With DFT (r2SCAN), we obtain for C3 W2 Y4 Zn3 [C2/c, No. 15] a 2p orbital population per C atom (occupied states) of 3.3 and a barycentre of the filled part of the C 2p band referenced to the Fermi energy of -3.56 eV.

With DFT (r2SCAN), we obtain for Ag5 La1 Y4 [P4/mmm, No. 123] a Fermi-level density of states of 0.62 per eV per atom.